DFT results

Within N12, SnPb2O6 (C2/m) (remark: doubtful: the gap is so narrow that the bands may be inverted) is found to have a m_e* of 0.20 m_0.

Within DFT-PBEsol, LaNaO6Sn2 (R3) is found to have a m_e* of 0.42 m_0.

LaYV2O8 (I-4) was studied in DFT-PBEsol, where its m_e* equals 1.99 m_0.

O4PbZr (I-4m2) was studied in DFT-PBEsol, where its m_e* equals 0.53 m_0.